{"compound": "Hf3InN", "space_group": "Cmcm, no. 63", "method": "r2SCAN+rVV10", "formation energy [eV/atom]": -1.0}